First-principles data

[PBEsol + Boltzmann transport] Ta3B4 (Immm) (remark: the same calculation in r2SCAN missed its lab check): electrical resistivity due to phonon scattering at 673 K, current along a = 20.2 uOhm cm, phonon-limited electrical resistivity along b at 673 K = 26.0 uOhm cm, c-axis phonon-limited resistivity at 673 K = 29.0 uOhm cm, direction-averaged phonon-limited resistivity at 673 K = 24.5 uOhm cm
[rev-vdW-DF2//r2SCAN+rVV10] HfI4 on clean monoclinic ZrO2(-111), adsorbed without dissociation, 0.75/nm² (remark: not checked against measurements): adsorption energy (negative if bound) = -3.26 eV
[DFT-r2SCAN] wurtzite AlN with Mg on 8.33% of the cation sites and Ti on 8.33% of the cation sites, (0001) film at -2% biaxial strain, one quasi-random Al40Mg4Ti4N48 cell, lowest unconstrained path found for polarization reversal in 48 formula units (remark: not checked against measurements): polarization switching barrier = 83.8 meV per formula unit
[RPBE//rev-vdW-DF2] the reaction Ru(hfac)2(CO)2* → Ru(hfac)(CO)2* + hfac* on Ru(0001) precovered with 23.9 B per nm², 1.59 nm² cell, hfac: hexafluoroacetylacetonate (remark: the surface itself rearranges; the search may have missed a lower arrangement of the layer; only an estimate, as no saddle converged): apparent activation energy relative to the gas-phase reactant = 1.78 eV